Calculated properties

crystal; case; functional; remark; result
otherwise H-passivated Si(001)-2×1 surface; reaction GeH4(g) → GeH3* + H* (dissociative adsorption) at the two atoms of one dimer (bare Ge and bare Ge), surface supercell of 2.36 nm²; ωB97M-V//r2SCAN+rVV10; r2SCAN+rVV10 missed its lab check on barriers; "activation barrier from the adsorbed state 0.76 eV; transition state energy with respect to the isolated reactants 0.37 eV; backward reaction barrier 2.44 eV; ΔE‡_overall, largest rise from any state to a subsequent one 0.76 eV"
α-quartz SiO2(0001) with 9.7 OH per nm², all in geminal Si(OH)2 pairs; etch step (*O)2SiF(OH) + H2O(g) → (*O)SiF(OH)2 + *OH (H2O breaking the Si-O back bond), cell area 1.44 nm²; r2SCAN+rVV10; "this method missed its lab check on barriers; a higher saddle may lie on the way"; "intrinsic activation energy (relative to the adsorbed reactant) 1.55 eV; TS energy relative to separated reactants 0.98 eV; backward reaction barrier 1.10 eV"
Si(111), with one Br on each top Si atom; "etch step (*Si)2SiBr2 → the surface without it + SiBr2(g) (SiBr2 leaving; once the site has reacted with 1 HBr), 1.15 nm² cell"; HSE06-D3(BJ)//r2SCAN+rVV10; "r2SCAN+rVV10 missed its lab check on barriers; includes the strain of a crowded layer; other bonds change too"; "barrier height 1.09 eV; transition-state energy relative to the adsorbed products 0.41 eV; overall energy barrier, desorption included (largest energy rise from any state to any later state) 1.33 eV"
β-Si3N4(0001) substrate with reactive-site densities of 6.0 NH2/nm² and 6.0 NH/nm²; "reaction Hf-N-H* + Ti(NMe2)4 → Hf-N-Ti(NMe2)3* + HNMe2 (next cycle's ligand exchange; following N-H* + HfCl4 → N-HfCl3* + HCl and then N-HfCl3* + NH3 → N-HfCl2(NH2)* + HCl and then N-HfCl2(NH2)* + NH3 → N-HfCl(NH2)2* + HCl and then N-HfCl(NH2)2* + NH3 → N-Hf(NH2)3* + HCl; the grafted Hf is bonded to one N and two NH2 of the surface), surface supercell of 1.50 nm²"; RPBE//r2SCAN+rVV10; r2SCAN+rVV10 missed its lab check on barriers; "activation barrier from the adsorbed state 0.57 eV; transition state energy with respect to the isolated reactants 1.78 eV; energy barrier of the reverse surface reaction, from adsorbed products 0.88 eV; overall activation energy, largest rise from any state to a later one, with desorption included 1.78 eV"